Computed values

PBEsol+DMFT run on CoFe (No. 38) finished: largest instantaneous moment of a d shell = 1.956 μB